When MgCdSe2 (I-42d) is calculated with DFT-r2SCAN, the mean atomic volume is 27.5 Å3/atom.
When SnGeO4 (Cmmm) (1 + 1 superlattice) is calculated with DFT-PBEsol, the incompressibility is 210 GPa.